Crystal; Space group; Case; Theory; Remark; Result; experiment
reaction FCN(g) + e⁻ → CN⁺(g) + F⁻(g) + e⁻; -; parent molecule: cyanogen fluoride; ωB97M-V//ωB97X-D3(BJ); not checked against measurements; reaction threshold energy from thermochemistry at 0 K 16.02 eV; -
P impurity in the coherent twin boundary (Σ3 [1-10](111) symmetric tilt) of FCC Cu; -; substituting for Cu, 6.02 solute atoms per nm²; r²SCAN + Landauer transport; "this method missed its lab check on pure metals' clean boundaries; the solute hardly binds there; the solute's site lies off the boundary plane; may not be converged"; "excess specific resistance relative to the clean boundary 0.293 fΩ m²; area-specific resistance 0.319 fΩ m²; mean probability of electron backscattering at the interface 26.2 %; ballistic Landauer conductance per unit area 0.8233 ×10¹⁵ S/m²"; -
bare W(110); -; "reaction [C4H10O3P]H* + Hf(NEtMe)4 → [C4H10O3P]Hf(NEtMe)3* + HNEtMe (Hf(NEtMe)4 = tetrakis(ethylmethylamido)hafnium) at a full inhibitor layer of butylphosphonic acid (bound by BuPO3H2 → PC4H10O3* + ½ H2; 5.4 per nm²), less one molecule per cell,, 1.48 nm² cell"; r²SCAN+rVV10; "an unconfirmed saddle; the reference layer relaxed to a lower form"; "reacting H-N distance at the transition state 1.49 Å; reacting Hf-O distance at the transition state 3.63 Å; reacting O-H distance at the transition state 1.09 Å; reacting Hf-N distance at the transition state 2.15 Å"; -
reaction Al(iPr-amd)* → Al* + iPr-amd* on Al/Co-terminated CoAl(110); -; iPr-amd: N,N'-diisopropylacetamidinate; harmonic transition-state theory on rev-vdW-DF2; "this method missed its lab check on barriers; the program warned about an electronic state; DFT didn't follow the whole path"; "log10 of the rate constant of the forward reaction in s⁻¹ at 200 °C -10.2; log10 of the rate constant of the forward reaction in s⁻¹ at 300 °C -6.6; log10 of the rate constant of the forward reaction in s⁻¹ at 400 °C -4.0; log10(k_rev/s⁻¹) at 300 °C, per site at unit coverages 4.1"; -
Li_i in amorphous La2O3; -; Fermi level at mid-gap; r²SCAN+rVV10 on r²SCAN geometries; "not checked against measurements; a learned potential made the glass"; most stable charge state 1 e; -
the gas-phase dissociation Zr(OtBu)2 → Zr(OtBu) + OtBu; -; -; PBE0-D3(BJ)//ωB97X-D3(BJ); not checked against measurements; dissociation energy at 0 K 5.03 eV; -
coincidence interface of tetragonal MoSi2(110) with Ru(0001); -; matched at 7:19 surface cells, rotated by 4.2°, Ru strained by 1.6% and 1.3%; RPBE; "the same calculation in r2SCAN missed its lab check; an idealized interface"; work of adhesion of the interface 3.61 J/m^2; -
Ba-doped tetragonal (P42/nmc) Hf0.5Zr0.5O2 with Ba on 3.12% of cation sites and compensating vacancies on 1.56% of O sites; -; clamped to the polar phase's (001) plane at 0% biaxial strain, in its own lowest orientation, one quasi-random Zr16Hf15BaO63 cell; DFT-LDA; "the same calculation in r2SCAN+rVV10 missed its lab check; the tetragonal cell is distorted, and is tetragonal only on average"; "average clamped static dielectric constant 32.9; clamped out-of-plane static dielectric constant with the c axis lying in the film plane 34.4; smallest principal component of the clamped static dielectric tensor 29.3; intermediate principal static κ at fixed strain 32.9; largest principal low-frequency dielectric constant, clamped (fixed strain) 36.3"; -
Ga(NMe2)3 adsorbed on hydroxylated wurtzite ZnO(10-10), with 3.0 terminal OH, 3.0 bridging OH and 3.0 H2O per nm²; -; coverage 0.75 per nm², reacted: GaC6H19N3 (with H from the surface, on O); ωB97M-V//r²SCAN+rVV10; "not checked against measurements; counts from the monomer, though the vapour can be largely dimers; other products may be lower"; adsorption energy with surface reaction, referenced to the gas-phase molecule (exothermic negative) -2.31 eV; -
H-terminated Si(100)-(2×1) (one H per dimer atom); -; "etch step (*Si)2(*SiH)SnF + HF(g) → (*Si)(*SiH)SnF2 + *SiH (HF breaking the Sn-Si back bond; Sn in place of the reacting Si atom), 1.18 nm² cell"; r²SCAN+rVV10; this method missed its lab check on barriers; "Ea (from the adsorbed state) 1.56 eV; TS energy relative to isolated reactants 0.92 eV; reverse activation energy 1.03 eV"; -
rutile SnO2; No. 136; W substituting for Sn, net spin 0 μB at charge +2 and 1 μB at charge +1; hybrid DFT (HSE06); such values missed their lab check; PL band width W(0 K) for hole capture by the +1 state 0.49 eV; -
the second intermediate in the aqueous cleavage of the Si-N bond of Si(NHSiH3)(OH)2-NHSiH3 (a cluster model of silicon nitride) by water (helped by H3PO4); -; "3 further explicit waters, etchant at 1 mol/L, associative path; at this point: adduct"; ωB97M-V/SMD//B3LYP-D4; -; "Si–N(leaving group) Wiberg bond index 0.39; IAO partial charge of the central Si 1.79 e; IAO charge q(N) of the leaving atom -0.93 e"; -
CH3CHC on Mo(110); -; -; r²SCAN+rVV10//rev-vdW-DF2; "the same calculation in rev-vdW-DF2 missed its lab check; some starts fell apart, so it may be short-lived"; formation energy w.r.t. CH4(g) + H2(g) 1.96 eV; -
clean ruthenium (0001) surface; -; "(ethylcyclopentadienyl)(pyrrolyl)ruthenium adsorbed on a full inhibitor layer of acetic acid (bound by AcOH → C2H3O2* + ½ H2; 7.6 per nm²), 1.57 nm² cell, gas at 10 Pa"; transition-state theory on optB88-vdW//r²SCAN+rVV10; "not checked against measurements; with estimated vibrations"; log10 of the equilibrium site occupancy (fraction of sites) by the intact molecule at 250 °C, neglecting reactions -8.2; -
monoclinic ZrO2; -; N–vacancy complex (N_O–Vac_O), charge 0, spin 1/2, on the O site with 4 Zr at a mean 2.21 Å and the O site with 3 Zr at a mean 2.09 Å, about C1 symmetry, nucleus: Zr with 5 O at 2.09 to 2.18 Å and 1 N at 2.12 Å, 4.14 Å from the atom with the most spin; DD-PBE0 on HSE06 geometries; -; Voronoi spin population of the atom 0.172 electrons; -
abstraction reaction CuCl(g) + CH3(g) → Cu(g) + CH3Cl(g); -; -; PBE0-D3(BJ)//ωB97X-D3(BJ); the same calculation in ωB97M-V missed its lab check on activation energies; enthalpy of the doublet transition state relative to the separated reactants at 298 K 24.1 kJ mol⁻¹; -
trigonal MoCl4; No. 162; -; rev-vdW-DF2; "has imaginary modes; open d shells are described poorly without a U"; "ω_max (no LO–TO splitting) 397 cm^-1; zero-point vibrational energy (ZPVE) 0.038 eV atom⁻¹; vibrational entropy S_vib(298 K), per mol f.u. 155.1 J/(mol K)"; -
tetragonal RuO2; No. 136; -; DFT (r2SCAN); run without spin, though r2SCAN would give the crystal moments; "a-axis lattice constant 4.482 Å; unit-cell edge length c 3.110 Å"; a = 4.51, c = 3.11 Å (tetragonal)
Nd-doped tetragonal (P42/nmc) HfO2 with Nd on 6.25% of cation sites and compensating vacancies on 1.56% of O sites; -; stress-free, one quasi-random Hf30Nd2O63 cell; DFT (PBEsol); "not checked against measurements; the tetragonal cell is distorted, and is tetragonal only on average; 4f levels left out"; calculated VBM–CBM gap (counting any defect levels) 4.24 eV; -
interstitial H in a stack of amorphous SiO2 between Mo(110) electrodes with 1.8 more O per nm²; -; 3.8 Å inside the electrode from interface 1, 8.9×10¹³ per cm²; hybrid DFT (HSE06); "one site in one model; includes a wider rearrangement of the stack; only its sign was checked against measurements"; ΔΦB,n (> 0 when the effective work function increases) -0.03 eV; -
amorphous InGaZnO4 (cooled at 270 K/ps); -; Ga atom (bonded to 5 O at 1.92 to 2.04 Å), defect-free, quenched sample 7; LAK on r²SCAN geometries; "such values missed their lab check; a learned potential made the glass"; ⁷¹Ga quadrupolar coupling constant C_Q 16.1 MHz; -
restructured clean m-HfO2(001) after substituting 2 F for each of 11.4 O atoms per nm²; -; reaction O(surface) + F2(g) → 2 F(surface) + 1/2 O2(g), 1.05 nm² cell; RPBE//r²SCAN+rVV10; "not checked against measurements; a rebuilt layer, which a real surface needn't reach"; mean ΔE_rxn from zero up to this coverage -4.31 eV; -
the gas-phase dissociative ionization e⁻ + TaOBr → TaO⁺ + Br + 2 e⁻; -; -; CCSD(T)//ωB97X-D3(BJ); "not checked against measurements; a ground state's spin is unsure"; reaction threshold energy from thermochemistry at 0 K 11.51 eV; -
uncovered Cu(111) compared with OH/NH-terminated β-Si3N4(0001) (6.0 and 6.0 per nm² respectively); -; initial uptake of (cyclopentadienyl)tris(dimethylamido)hafnium with no inhibitor, precursor at 10 Pa; transition-state theory on r²SCAN+rVV10 (no better than guessing on published processes); "this method missed its lab check on sticking probabilities; first steps on ideal surfaces, not a film's selectivity; the slab has a lower form; this approach missed its lab check on selectivity; uptake on Cu(111) may be too high; uptake on hydroxylated Si3N4 may be too high"; "log₁₀ of the uptake selectivity ratio, Cu(111) over hydroxylated Si3N4, at 150 °C 0.0; log₁₀ of the uptake selectivity ratio, Cu(111) over hydroxylated Si3N4, at 250 °C -0.1; log₁₀ of the uptake selectivity ratio, Cu(111) over hydroxylated Si3N4, at 350 °C -0.8"; -